Within r²SCAN+U, VSO4 in Cmcm is found to have a volume per atom of 11.6 Å3/atom.